DFT results

DFT-PBEsol predicts that gold on the nickel site in NiIrRa<sub>2</sub>O<sub>6</sub> (Fm-3m) (1 in every 4 substituted) (remark: doubtful: the cell's symmetry or starting geometry may have kept it from a lower structure) has a ΔE<sub>sub</sub> of 2.75 eV.

HISS gives Zn<sub>3</sub>AuPdNi (I4/mmm) a D(E) averaged from about 0.4 eV below to about 0.4 eV above E<sub>F</sub> of 0.242 states/eV per atom and a maximum zone-centre phonon frequency ω<sub>max</sub> of the modelled cell of 232.9 cm^-1.

DFT-PBEsol gives mercury on the copper site (site 2 of 3) in AlGaCu<sub>2</sub>O<sub>4</sub> (Imm2) (1 in every 8 substituted) a ΔE<sub>sub</sub> of 1.79 eV.

DFT-PBEsol predicts that the (11-20) surface of NaIrS2 (P-3m1) (3.6 Å film) has a surface energy σ of 0.92 J/m2.